crystal & system & theory & remark & energy of formation from the perovskites, 0.25 SrTiO3 + 0.75 SrHfO3 [meV per formula unit] \\
\hline
(001)-oriented SrTiO3/SrHfO3 perovskite superlattice & alternating 1 and 3 cation planes, zero stress & r2SCAN+rVV10 & not checked against measurements & 40.9 \\